La3Sb3N in #12, (131) surface; r2SCAN+rVV10; surface energy 0.67 J/m²
Cu2ZnGeO4 in Pc, (001) surface; r²SCAN (remark: may be polar); surface energy 0.69 J/m²
BaAg2TiS4 in #23, (101) surface; r2SCAN+rVV10; surface energy 0.57 J/m²
YCu8 in #166, (10-11) surface; r²SCAN; surface energy 1.50 J/m²
YCu4Au in #216, (111) surface; r²SCAN; surface energy 1.50 J/m²
VCr2 in I4/mmm, (103) surface; r²SCAN; surface energy 2.68 J/m²
HfTi2Au6 in Immm, (211) surface; r²SCAN; surface energy 1.60 J/m²
D03 Cu3Al, (331) surface; r²SCAN; surface energy 1.73 J/m²
In5Ga2AlAs8 in I-4m2, (100) surface; r²SCAN; surface energy 0.62 J/m²
ordered Mg0.5Hg0.5Te in #166, (10-11) surface; r2SCAN+rVV10 (remark: perhaps lowered by a distortion); surface energy 0.28 J/m²
LaRu2B2 in #70, (101) surface; r2SCAN+rVV10; surface energy 2.04 J/m²
Lu2ZnGa2O7 in #186, (10-10) surface; r²SCAN (remark: may be polar); surface energy 1.57 J/m²
Cu2HgGeSe2S2 in C2, (101) surface; r²SCAN; surface energy 0.41 J/m²
BiMgO(PO4) in #14, (111) surface; r²SCAN; surface energy 0.78 J/m²
Ba3Sr4Ge13 in #143, (3-1-21) surface; r²SCAN; surface energy 0.49 J/m²
Cu2SiSe2S in #9, (010) surface; r²SCAN; surface energy 0.38 J/m²
TaIr4Sb in #139, (001) surface; r²SCAN; surface energy 0.17 J/m²
ZrTi2C3 in #164, (10-12) surface; r2SCAN+rVV10; surface energy 1.95 J/m²
LaAlN2 in #129, (001) surface; r2SCAN+rVV10; surface energy 1.49 J/m²
Ba11Ca6MgB12N24 in #8, (010) surface; r2SCAN+rVV10 (remark: perhaps lowered by a distortion); surface energy 1.09 J/m²
Ti7Nb2N9 in #166, (10-17) surface; r²SCAN; surface energy 2.32 J/m²
ReIrSi2 in #4, (102) surface; r²SCAN; surface energy 2.15 J/m²
BiW2Se3SBr2Cl in #5, (11-3) surface; r²SCAN (remark: may be polar); surface energy 0.40 J/m²
In5Bi3O in I4/mcm, (114) surface; r2SCAN+rVV10 (remark: perhaps lowered by a distortion); surface energy 0.48 J/m²